{"formula": "amorphous 2:3:1 indium-gallium-zinc oxide", "case": "In atom (neighbours O at 2.14, 2.16, 2.19, 2.24, 2.29 and 2.56 Å; nearest metal Ga at 2.91 Å), undefected host, quenched structure no. 5", "xc": "r2SCAN ΔSCF", "remark": "not checked against measurements; a learned potential made the glass", "In 3d core-level shift (CLS) from the mean In binding energy in the pristine film [eV]": 0.09}